First-principles data

CdGaAlS4 (I-4) | hybrid DFT (HSE06) | formation energy from the elements -0.97 eV per atom
La2CuInSe5 (Pnma) | DFT (r2SCAN) | formation energy from the elements -1.55 eV per atom
Nb2Te2Se (P21/m) | DFT (r2SCAN) | formation energy from the elements -0.70 eV per atom
Dy2TeSe2 (Immm) | hybrid DFT (HSE06) | formation energy from the elements -1.97 eV per atom